Calculated properties

Formula & Symmetry & Method & Result \\
\hline
C₂₀H₁₀O₄ & P1̄, No. 2 & r2SCAN+rVV10 & density-of-states mass of conduction electrons 5.9 m_0; effective DOS Nc (T = 300 K) 3.6e+20 cm⁻³; energy separation to the next conduction band 0.01 eV; hole effective mass mp* 6.4 m_0; density of states effective mass of holes 5.7 m_0; Nv at 300 K 3.4e+20 cm⁻³ \\
U₂PtS₄ & Fdd2, No. 43 & r²SCAN & density-of-states mass of conduction electrons 2.9 m_0; effective DOS Nc (T = 300 K) 1.3e+20 cm⁻³; energy separation to the next conduction band of the same spin 0.00 eV; ΔE from CBM to opposite-spin CBM 0.85 eV; hole effective mass mp* 3.2 m_0; density of states effective mass of holes 4.2 m_0 \\
ilmenite BiNaO₃ & R3̄, No. 148 & r²SCAN & density-of-states mass of conduction electrons 0.40 m_0; effective DOS Nc (T = 300 K) 6.4e+18 cm⁻³; energy separation to the next conduction band 2.36 eV; hole effective mass mp* 12 m_0; density of states effective mass of holes 25 m_0; Nv at 300 K 3.2e+21 cm⁻³ \\
RbLiGa2Br8 & R-3 & r2SCAN+rVV10 & density-of-states mass of conduction electrons 0.51 m_0; effective DOS Nc (T = 300 K) 9.1e+18 cm⁻³; energy separation to the next conduction band 0.37 eV; hole effective mass mp* 5.7 m_0; density of states effective mass of holes 13 m_0; Nv at 300 K 1.2e+21 cm⁻³ \\
KClO₂ & Cmcm, No. 63 & r²SCAN & density-of-states mass of conduction electrons 1.5 m_0; effective DOS Nc (T = 300 K) 4.5e+19 cm⁻³; energy separation to the next conduction band 0.04 eV; hole effective mass mp* 1.9 m_0; density of states effective mass of holes 1.9 m_0; Nv at 300 K 6.4e+19 cm⁻³ \\
C₃₆H₂₈CuN₂O₂ & P1̄, No. 2 & r2SCAN+rVV10 & density-of-states mass of conduction electrons 11 m_0; effective DOS Nc (T = 300 K) 8.8e+20 cm⁻³; energy separation to the next conduction band of the same spin 0.44 eV; ΔE from CBM to opposite-spin CBM 0.43 eV; hole effective mass mp* 12 m_0; density of states effective mass of holes 4.6 m_0 \\
CrGaNiO₄ & Imma, No. 74 & r2SCAN+U & density-of-states mass of conduction electrons 1.9 m_0; effective DOS Nc (T = 300 K) 6.6e+19 cm⁻³; energy separation to the next conduction band of the same spin 0.00 eV; hole effective mass mp* 2.5 m_0; density of states effective mass of holes 3.3 m_0; Nv at 300 K 1.5e+20 cm⁻³ \\
In₂Zn₅Te₈ & I4̄m2, No. 119 & r2SCAN+rVV10 & density-of-states mass of conduction electrons 0.21 m_0; effective DOS Nc (T = 300 K) 2.3e+18 cm⁻³; energy separation to the next conduction band 0.02 eV; hole effective mass mp* 0.59 m_0; density of states effective mass of holes 0.94 m_0; Nv at 300 K 2.3e+19 cm⁻³ \\
BaLi₂As₂ & I4/mmm, No. 139 & r²SCAN & density-of-states mass of conduction electrons 0.78 m_0; effective DOS Nc (T = 300 K) 1.7e+19 cm⁻³; energy separation to the next conduction band 3.95 eV; hole effective mass mp* 0.47 m_0; density of states effective mass of holes 1.6 m_0; Nv at 300 K 5e+19 cm⁻³ \\
PbMn3Br8 & R-3m & r2SCAN+U+rVV10 & density-of-states mass of conduction electrons 6.5 m_0; effective DOS Nc (T = 300 K) 4.1e+20 cm⁻³; energy separation to the next conduction band of the same spin 0.00 eV; hole effective mass mp* 2.2 m_0; density of states effective mass of holes 6.0 m_0; Nv at 300 K 3.6e+20 cm⁻³ \\
Hg₂Cs₃Br₅Cl₂ & I4/mmm, No. 139 & r2SCAN+rVV10 & density-of-states mass of conduction electrons 0.47 m_0; effective DOS Nc (T = 300 K) 8.1e+18 cm⁻³; energy separation to the next conduction band 1.66 eV; hole effective mass mp* 0.54 m_0; density of states effective mass of holes 1.5 m_0; Nv at 300 K 4.7e+19 cm⁻³ \\
Pr₄O₈PCl & Pmn2₁, No. 31 & r²SCAN & density-of-states mass of conduction electrons 3.0 m_0; effective DOS Nc (T = 300 K) 1.3e+20 cm⁻³; energy separation to the next conduction band 0.10 eV; hole effective mass mp* 3.0 m_0; density of states effective mass of holes 7.1 m_0; Nv at 300 K 4.7e+20 cm⁻³ \\